Crystal	Symmetry	Functional	Result
triclinic NbSe2Cl2	P-1, No. 2	BEEF-vdW	directional harmonic mean hole mass ⟨1/mh*⟩⁻¹ 2.527 m_0
hexagonal Rh2Al5	P63/mmc, No. 194	r²SCAN+SOC	average DOS within approximately ±0.4 eV of the Fermi level 0.155 states/eV per atom